Simulation summary

At the r2SCAN+rVV10 level, TaBF8 (P-1) shows a volume of 13 Å³ per atom.

According to r²SCAN, Cr8Ga4CN3 (P6_3/mmc) has a volume of 12 Å³ per atom.

At the r²SCAN level, AuAlWO6 (P222) shows a volume of 11 Å³ per atom.

At the r²SCAN level, Ti2CrSn4 (P-1) shows a volume of 21 Å³ per atom.

According to r²SCAN, SiSb (P6_3/mmc) (non-spin-polarized) has a volume of 30 Å³ per atom.

At the HSE level, Y5AsP3 (Cm) shows a volume of 25 Å³ per atom.

At the r²SCAN level, Y3Ni6N (C2/m) shows a volume of 15 Å³ per atom.

At the r2SCAN+rVV10 level, OsO3 (P21/c) shows a volume of 11 Å³ per atom.

At the r2SCAN+rVV10 level, Ba3PbPo3Te (Pm-3m) shows a volume of 43 Å³ per atom.

At the r²SCAN level, KTiTe2 (P2/c) shows a volume of 30 Å³ per atom.

At the r²SCAN level, Ge3WN6 (P1) shows a volume of 15 Å³ per atom.

According to r2SCAN+rVV10, Mg2NiP2 (Cmcm) has a volume of 16 Å³ per atom.